Simulation summary

[r²SCAN+rVV10//rev-vdW-DF2] the reaction Si2H6* → SiH3SiH2* + H* on Ru/Si-terminated CsCl-type RuSi(110) precovered with 2.1 tmm per nm², 0.97 nm² cell, tmm: trimethylenemethane (remark: the same calculation in rev-vdW-DF2 missed its lab check on clean surfaces' barriers; a bond is so stretched that an adsorbate may be little more than its pieces): reverse barrier referenced to the products adsorbed separately = 0.70 eV